Computed values

WC predicts that L12 VPd$_{3}$ (ε_[111] = +0.75%, uniaxial) (remark: not the ground state) has a density of states within about 0.2 eV of the Fermi level of 1.207 states/eV per atom, a mean Fermi velocity of 2.175 10⁵ m/s, a spin polarisation near the Fermi level of 88.01 % and a largest spin moment on one atom of 1.312 μB.

DFT (r2SCAN) gives Hf2 N4 Ti1 V1 (space group No. 25) a density of states within about 0.2 eV of the Fermi level of 0.326 states/eV per atom, a spin polarisation near the Fermi level of -2.09 % and a largest spin moment on one atom of 1.830 μB.

DFT (PBEsol) gives HfTiVN3 (space group P3m1) (-0.8% biaxial strain in the (0001) plane) a density of states within about 0.2 eV of the Fermi level of 0.481 states/eV per atom, an energy relative to the unstrained cell of 1.837 meV/atom and a mean in-plane stress, positive in tension of -3.926 GPa.

BEEF-vdW predicts that Al1 B4 Mo1 (space group No. 71) has a density of states within about 0.2 eV of the Fermi level of 0.312 states/eV per atom.

WC gives CaLaCu2As2 (space group P-3m1) (remark: doubtful: the average over energy may be far from the value at the Fermi level itself, and can even change the other way) a density of states within about 0.2 eV of the Fermi level of 0.327 states/eV per atom.

DFT-LDA gives TaNbC2 (space group Pmmn) a density of states within about 0.2 eV of the Fermi level of 0.318 states/eV per atom.

AM05 gives WMo3N4 (space group P3m1) a density of states within about 0.2 eV of the Fermi level of 0.670 states/eV per atom.

HSEsol predicts that fcc Ca (space group Fm-3m) (-1.5% uniaxial strain along [111]) has a density of states within about 0.2 eV of the Fermi level of 0.954 states/eV per atom and a mean Fermi velocity of 5.520 10⁵ m/s.

DFT (PBEsol) predicts that Ta5Rh (space group C2/m) has a density of states within about 0.2 eV of the Fermi level of 0.578 states/eV per atom, a shear modulus (Hill average) of 87.63 GPa, a Young's modulus (Hill average) of 233.0 GPa, a Poisson's ratio (Hill average) of 0.329, a longitudinal speed of sound in a polycrystal of 4.565 km/s and a transverse speed of sound in a polycrystal of 2.304 km/s.

DFT-LDA predicts that Co1 In1 Ni2 Pd1 (space group No. 156) has a density of states within about 0.2 eV of the Fermi level of 1.367 states/eV per atom, a spin polarisation near the Fermi level of -71.08 % and a largest spin moment on one atom of 1.755 μB.

DFT (PBEsol) gives Ga4 In1 N3 Sb2 (space group No. 160) a density of states within about 0.2 eV of the Fermi level of 0.274 states/eV per atom.

hybrid DFT (HSE06) gives 1T-palladium diselenide (space group No. 164) (strained +1.5% in shear between [0001] and [1$\bar{1}$00]) a density of states within about 0.2 eV of the Fermi level of 0.293 states/eV per atom, a mean Fermi velocity of 4.953 10⁵ m/s, an energy relative to the unstrained cell of 0.134 meV/atom and a shear stress of 0.216 GPa.

DFT (PBEsol) gives N2 Sc2 Ti1 (space group No. 71) a density of states within about 0.2 eV of the Fermi level of 0.571 states/eV per atom, a shear modulus (Hill average) of 106.2 GPa, a Young's modulus (Hill average) of 262.8 GPa, a Drude plasma energy (mean over directions) of 4.059 eV, a resistivity times mean free path, ρλ (mean over directions) of 11.97 10⁻¹⁶ Ω m² and a Poisson's ratio (Hill average) of 0.238.

DFT-LDA gives AuPt2Sn (space group P4/mmm) a density of states within about 0.2 eV of the Fermi level of 0.496 states/eV per atom and a mean Fermi velocity of 5.132 10⁵ m/s.

hybrid DFT (HSE06) gives L12 Ni$_{3}$In (under uniaxial strain of +2.4% in the [001] direction, other dimensions fixed) a density of states within about 0.2 eV of the Fermi level of 0.337 states/eV per atom, a spin polarisation near the Fermi level of -8.77 %, a largest spin moment on one atom of 0.600 μB, an energy relative to the unstrained cell of 4.446 meV/atom and a uniaxial stress, positive in tension of 4.279 GPa.

DFT-LDA predicts that Al3 Ru1 (space group No. 59) has a density of states within about 0.2 eV of the Fermi level of 0.554 states/eV per atom.

DFT (r2SCAN) gives Co1 Sc1 Si1 (space group No. 129) (at the lattice parameters of LuCoSi) a density of states within about 0.2 eV of the Fermi level of 0.520 states/eV per atom.

LDA+SOC predicts that Ba1 Ca2 Mg1 (space group No. 225) has a density of states within about 0.2 eV of the Fermi level of 0.775 states/eV per atom.

r2SCAN+D3(BJ) gives Ag2 Al1 Ga1 Sr1 (space group No. 44) a density of states within about 0.2 eV of the Fermi level of 0.368 states/eV per atom.

DFT (PBEsol) predicts that Pd1 Sn1 Ti6 (space group No. 200) has a density of states within about 0.2 eV of the Fermi level of 1.138 states/eV per atom, a shear modulus (Hill average) of 58.02 GPa, a Young's modulus (Hill average) of 152.2 GPa, an elastic constant C11 of 230.9 GPa, an elastic constant C12 of 86.69 GPa and an elastic constant C44 of 50.16 GPa.

hybrid DFT (HSE06) gives Ni2In (space group Fd-3m) a density of states within about 0.2 eV of the Fermi level of 0.702 states/eV per atom.

SOGGA gives Ag1 Ni4 Sb1 (space group No. 12) a density of states within about 0.2 eV of the Fermi level of 0.836 states/eV per atom.

r2SCAN+rVV10 predicts that C49 zirconium disilicide (biaxially strained by -2% in the (001) plane) has a density of states within about 0.2 eV of the Fermi level of 0.186 states/eV per atom, an energy relative to the unstrained cell of 11.21 meV/atom and a mean in-plane stress, positive in tension of -5.608 GPa.

hybrid DFT (HSE06) predicts that Ca1 O6 Pb2 Ru1 (space group No. 148) has a density of states within about 0.2 eV of the Fermi level of 0.186 states/eV per atom, a spin polarisation near the Fermi level of 99.90 % and a largest spin moment on one atom of 1.538 μB.

r2SCAN+SOC predicts that N3 Y1 Zr2 (space group No. 139) (biaxially strained by -0.5% in the (001) plane) has a density of states within about 0.2 eV of the Fermi level of 0.256 states/eV per atom, an energy relative to the unstrained cell of 1.088 meV/atom and a mean in-plane stress, positive in tension of -2.726 GPa.

HISS+SOC predicts that Al6 Nb1 Ti1 (space group No. 65) has a density of states within about 0.2 eV of the Fermi level of 0.221 states/eV per atom.

HSEsol gives Sn1 Ti3 (space group No. 221) (ε_[111] = +0.5%, uniaxial) a density of states within about 0.2 eV of the Fermi level of 0.822 states/eV per atom, an energy relative to the unstrained cell of 0.357 meV/atom and a uniaxial stress, positive in tension of 1.267 GPa.

hybrid DFT (HSE06) predicts that WPt2Ni2 (space group C2/m) has a density of states within about 0.2 eV of the Fermi level of 0.473 states/eV per atom, a shear modulus (Hill average) of 108.5 GPa, a Young's modulus (Hill average) of 288.6 GPa, a Poisson's ratio (Hill average) of 0.329, a longitudinal speed of sound in a polycrystal of 4.963 km/s and a transverse speed of sound in a polycrystal of 2.505 km/s.

DFT (PBEsol) gives Cd1 Ni6 Ta1 (space group No. 123) (at the lattice parameters of TaNi$_{6}$In) a density of states within about 0.2 eV of the Fermi level of 0.879 states/eV per atom.

r2SCAN+rVV10 predicts that Si3 Ti2 (space group No. 194) has a density of states within about 0.2 eV of the Fermi level of 0.430 states/eV per atom.

PBEsol+SOC predicts that Mg1 N4 Zr3 (space group No. 139) has a density of states within about 0.2 eV of the Fermi level of 0.223 states/eV per atom.

DFT-LDA predicts that C3 Ta2 Ti4 (space group No. 156) has a density of states within about 0.2 eV of the Fermi level of 0.987 states/eV per atom.